{"compound": "Bi2Ba3O8", "space_group": "C2/c", "system": "nonmagnetic calculation", "method": "r2SCAN meta-GGA", "density [g/cm³]": 6.61, "cohesive energy [eV/atom]": 4.50}